Computed values

According to DFT (r2SCAN), MgAg4Ga2 in Fddd has a n(Ag 4d) per atom summed over filled states of 9.8, an Ag 4d-band center vs. E$_{F}$ (occupied states) of -5.28 eV, a n(Ga 4s) per atom summed over filled states of 1.4, a Ga 4s-band center vs. E$_{F}$ (occupied states) of -6.65 eV, a n(Ga 4p) per atom summed over filled states of 2.8 and a Ga 4p-band center vs. E$_{F}$ (occupied states) of -3.35 eV.